When 18H-carborundum is calculated with r²SCAN, the Fröhlich coupling constant α for electrons is 0.474, the polaron binding energy for electrons is 58 meV, the m*_pol (electron) is 0.61 m₀ and the mean energy of the longitudinal polar phonons is 121 meV.